- zinc blende gallium arsenide, As_Ga-Hᵢ, charge 0, spin 1/2, about C3v symmetry, nucleus: Ga with 4 As at 2.44 to 2.45 Å, 2.45 Å from the atom with the most spin, mean of 6 alike: DD-PBE0 on HSE06 geometries (remark: this charge is never the stable one; rough, as it's sensitive to the k-mesh; the isotropic part lacks core polarization) isotropic hyperfine parameter a(⁶⁹Ga) -8.99 MHz, anisotropic part (A∥ − a_iso)/2 of the ⁶⁹Ga hyperfine interaction 0.59 MHz
- O vacancy near the interface of SiO₂ with the polar basal-plane faces of 4H-SiC, model 4, 3.3 Å into the amorphous SiO2 from interface 1, the Si face, (0001), of 4H-SiC against SiO2, total charge 0, reaction: Si-Si + a free H atom → Si• + H-Si, or a bridge of H: LC-ωPBE + transition-state theory with a kT/h prefactor (remark: one path at one site in one model; may include a change elsewhere in the stack; not checked against measurements) log10(k_rev/s⁻¹) with zero-point energy correction at 125 °C -15.7, log10(k_rev/s⁻¹) with zero-point energy correction at 400 °C -3.8